Computed values

compound & space group & expt. & functional & Debye characteristic temperature from elastic data [K] \\
\hline
rutile SnO2 & P4_2/mnm & Debye temperature 554.8 K (rutile, 298 K, from elastic constants, Hill average of measured single-crystal constants) & PBEsol & 516.4 \\
Sc2SnS4 & C2/m & - & PET-OMat-S (machine-learned potential) & 328.4 \\
Pt5IrSi3 & Amm2 & - & PBEsol & 195.1 \\
Ga3AlP2N2 & Amm2 & - & PBEsol & 510.9 \\